regular Si atom (as a self-trapping site) near the interface of nitrided SiO2 on Si(001), 1.3 Å into the amorphous SiO2 from interface 1, at a site bonded to 2 N + 2 O by HSE06 (remark: one site in one model; shallow levels aren't counted) → equilibrium charge state for any Fermi level position in the Si gap 0.00 e